First-principles data

MgZn4O5 [C2/m], (1 0 0) slab, 17.4 Å film by r2SCAN+D4 -> IP 4.85 eV
hafnium zirconate (HfZrO4) [C2/m], two-dimensional crystal, 2 layers by PBE+D3(BJ) -> IP 7.83 eV
ferroelectric LN [R3c], (11-20) slab, 7.6 Å film by optB86b-vdW -> IP 7.25 eV
Pb4TeSe3, two-dimensional crystal by DFT-PBE -> IP 4.49 eV
KLaHf2O6 [I-42m], (1 0 0) slab, 5.7 Å film by DFT-PBE -> IP 4.97 eV
SiSn [P6_3mc], (10-10) slab, 11.0 Å film, hydrogen-capped by r2SCAN+D3(BJ) -> IP 4.56 eV
rock-salt PbS [Fm-3m], (001) surface, 11.7 Å film by DFT (LDA) -> IP 4.59 eV [measured: PbS (Fm-3m): ionisation energy = 5 eV (photoemission threshold)]
In3AlGaN2As3 [Cm], (0 1 0) slab, 5.8 Å film by DFT (LDA) -> IP 5.13 eV